{"formula": "Ir(111), with a quarter layer of O in fcc hollows (2×2)", "case": "surface Ir atom (bonded to H and 9 Ir; 1.2 Å below the adsorbate-free surface's top heavy atom; one of 2 alike) beside reacted GeH4 (split into GeH2 (on Ir) and 2 × H (on Ir)), coverage 0.98 per nm²", "xc": "RPBE ΔSCF on r²SCAN+rVV10 geometries", "remark": "its lab check passed, but had no case like this; other products may be lower", "Ir 4f7/2 XPS peak position on a Fermi-referenced binding-energy scale calibrated with one measured line [eV]": 60.42, "Ir 4f7/2 BE shift from the substrate signal [eV]": -0.39}